DFT results

formula  method  defect energy level relative to the valence band maximum [eV]  barrier to non-radiative hole capture [eV]  radiative electron trapping coefficient [10⁻¹³ cm³/s]
Hg impurity in GaN  VASP (PBE)  0.5736  0.457  1.23